Computed values

formula; symmetry; case; method; remark; result; observed
HfSnO4; P-4m2; pressure: 15 GPa; HSE06; -; calculated electronic band gap 3.66 eV; -
NaCl-type zirconium monoarsenide; -; -; PW91; without LO-TO splitting; highest Γ-point phonon frequency 222 cm-1; -
half-Heusler TiNiSi; -; -; MACE-MPA-0+D3(BJ) (machine-learned potential); without LO-TO splitting; highest Γ-point phonon frequency 336 cm-1; -
Ni6GeSi; P4/mmm; (001) plane strained biaxially by -2.4%; PBEsol; -; "lattice parameter along the a axis 3.410 angstrom; unit-cell edge length c 7.163 angstrom; calculated density 9.029 g/cm^3; average nearest-neighbor distance ⟨dNN⟩ 2.411 angstrom; shortest Ge–neighbor distance in the first coordination shell 2.411 angstrom; longest Ge bond length in the first coordination shell 2.505 angstrom"; -
PdAuAl4; R-3m; -; PBEsol; -; electronic DOS in a window of about ±0.2 eV centered on the Fermi energy 0.344 states/eV per atom; -
Al2SeS; P-6m2; -; PBE+D3(BJ); -; "direction-averaged hole mass mh (harmonic mean) 0.513 m₀; modulus of rigidity (Hill average) 19.74 GPa; Hill Young's modulus EH 49.18 GPa; single-crystal elastic constant C11 101.8 GPa; single-crystal elastic constant C12 27.51 GPa"; -
Ge4SSe2Te; Cm; -; r2SCAN; -; me* 0.25 m₀; -
Ag2Tl2AsCl; Pmn21; -1% uniaxial strain along [001]; PBE; -; "lattice parameter along the a axis 4.606 angstrom; b-axis length 9.225 angstrom; unit-cell edge length c 8.208 angstrom; calculated density 6.997 g/cm^3; average nearest-neighbor distance ⟨dNN⟩ 2.684 angstrom; shortest Ag–neighbor distance in the first coordination shell 2.433 angstrom"; -
InPS4; I-4; (100) plane strained biaxially by -1.5%; PBEsol; -; "total energy per atom referenced to zero strain 1.567 meV/atom; average in-plane stress (tensile positive) -0.716 GPa"; -
SnGe3TeSe3; Pm; -; optB86b-vdW; -; me* 0.39 m₀; -
Ti3Mo3C2N4; P-3m1; -; r2SCAN+D3(BJ)-ATM; -; V/N 10.1 Å³/atom; -
ScIn3O6; R3; -; r2SCAN; doubtful: it includes the strain energy of another functional's geometry; E_form -2.34 eV per atom; -
TiO2 (titanium dioxide); P3121; -; PBEsol; -; "lattice parameter along the a axis 5.712 angstrom; unit-cell edge length c 6.273 angstrom; calculated density 2.244 g/cm^3; average nearest-neighbor distance ⟨dNN⟩ 1.808 angstrom"; TiO2 (rutile, P42/mnm): density = 4.17 g/cm³
SnPtSe2S2; -; two-dimensional (2D) nanosheet; PBEsol; -; conduction band minimum below the vacuum level 4.70 eV; -
omeiite (OsAs2); -; -; LDA; without LO-TO splitting; highest Γ-point phonon frequency 324 cm-1; -
Hg4Te3Se; P-43m; -; LDA; -; lowest zone-center optical phonon frequency (negative if imaginary) 18.13 cm-1; -
MgCaCl4; P2/m; -; GLLB-SC; -; direction-averaged hole mass mh (harmonic mean) 1.480 m₀; -
HfNbSi2C4; P3m1; -1.5% [0001] uniaxial strain; PET-MAD-S 1.6 (machine-learned potential); -; "total energy per atom referenced to zero strain 1.992 meV/atom; stress along the uniaxial loading direction (positive for tension) -3.190 GPa"; -
NbTi3C4; Pmmm; (001) plane strained biaxially by -2.4%; PBEsol; doubtful: the k-mesh, or the interpolation on it, may be too coarse; electronic DOS in a window of about ±0.2 eV centered on the Fermi energy 0.244 states/eV per atom; -
Ga3AlP3As; Cm; biaxially strained by +3% in the (010) plane, cell otherwise fixed; PBEsol; -; "direction-averaged hole mass mh (harmonic mean) 0.167 m₀; total energy per atom referenced to zero strain 21.25 meV/atom; average in-plane stress (tensile positive) 5.258 GPa"; -
CoPd; R-3m; using the CoCu cell parameters; PBE; -; calculated electronic band gap 0.00 eV; unstrained Pd0.5Co0.5 (alloy): band gap = 0 eV (metallic, no gap)
rutile hafnium oxide; -; (001) plane strained biaxially by +3%; GW (G0W0@PBE); -; calculated minimum direct energy gap 5.285 eV; unstrained HfO2 (phase not stated): smallest direct gap = 5.9 eV
δ-AuSn; P63/mmc; pressure: 1 GPa; revTPSS; -; "electronic DOS in a window of about ±0.2 eV centered on the Fermi energy 0.318 states/eV per atom; average band velocity magnitude at EF 11.40 10⁵ m/s"; -
AgBi2S3Br; P21/m; -2.4% uniaxial strain along [100]; MS2; -; me* 0.34 m₀; -